Calculated properties

Calculations on Cd2ZnO3 [Imm2, no. 44] with r²SCAN with spin-orbit coupling yield a VBM spin splitting (r2SCAN) of 0.000 meV, a r²SCAN linear spin-splitting constant α_VBM of 0.28 eV Å, a Rashba contribution to the spin texture at the valence band edge (r2SCAN) of 26 %, a uniaxial share of the spin texture around the valence band maximum, calculated with r2SCAN of 94 % and a r²SCAN-calculated overall uniaxial share of spin polarisation at the valence band edge of 78 %.